DFT results

Crystal & Symmetry & Theory & Volume per atom [Å3/atom] \\
\hline
Al2S2Se & Imm2 & PET-OMAD-S (machine-learned potential) & 22.2 \\